formula & space group & case & functional & remark & highest Γ-point phonon frequency [cm⁻¹] \\
\hline
hexagonal CdWN₂ & P6₃/mmc, hexagonal & - & MACE-MPA-0 (machine-learned potential) & doubtful: it relaxed to a cell whose proportions differ from the given one's by over 8%; without LO-TO splitting & 640 \\
triclinic C₃₄H₂₀F₄O₂ & P1̄, triclinic & at 6 GPa & r2SCAN+D3(BJ) & without LO-TO splitting & 3283 \\